1. Li3TlCd6In2Te4Se8 (P-4, No. 81): G0W0@r²SCAN (with r²SCAN's spin-orbit coupling added) smallest direct bandgap in single-shot GW (G₀W₀) with spin–orbit effects 1.59 eV, computed E_g,dir − E_g (G0W0+SOC) 0.00 eV